DFT results

[r2SCAN] a-In-Zn-O (cation ratio In:Zn = 5:1), 12 Zn atoms, quenched structure 3, no defects (remark: not checked against measurements; a learned potential made the glass): mean initial-state Zn 1s binding-energy shift (of the 8 bonded to 4 O, relative to the mean of all) = -0.03 eV, mean initial-state Zn 1s binding-energy shift (of the 4 bonded to 5 O, relative to the mean of all) = 0.06 eV